Computed values

## potassium sodium thorium sulfide K₂Na₂ThS₄ (C2/m, No. 12)
r2SCAN meta-GGA results
mean bond length between the Na site and its 4 nearest neighbours: 2.751 Å

## intermetallic GdYIr₃Ga (R3m, No. 160), at 8 GPa
HSE06 hybrid DFT results
average volume per atom: 17.1 Å^3/atom